Calculated properties

crystal, space group, functional, remark, calculated band gap [eV], observed
monoclinic ZnMo2O7, #4, HSE06 hybrid DFT, -, 4.85, -
C18H17F3N2, P-1, r²SCAN+rVV10, -, 2.93, -
orthorhombic perovskite strontium stannate, #62, GW (G0W0 from r²SCAN), -, 4.08, optical gap = 4.06 eV (perovskite)
Li2CdUS4, P2/m, HSE06 hybrid DFT, -, 2.31, -
Y2NbRh3, R-3m, r2SCAN meta-GGA, -, 0.00, -
Mo5Cr11, Pm, r2SCAN meta-GGA, -, 0.00, -
Li4MoBr6F, F-43m, HSE06 hybrid DFT, -, 3.19, -
tetragonal Nd2BiN, #129, HSE06 hybrid DFT, 4f levels left out, 0.00, -
orthorhombic Rb2PdBr3F, #38, HSE06 hybrid DFT, -, 2.55, -
ScWN3, P21/m, HSE06 hybrid DFT, -, 2.60, -
trigonal CaLaMg2Sn2, #164, r2SCAN meta-GGA, -, 0.00, -
CaCoCmO4, I4mm, HSE06 hybrid DFT, -, 2.72, -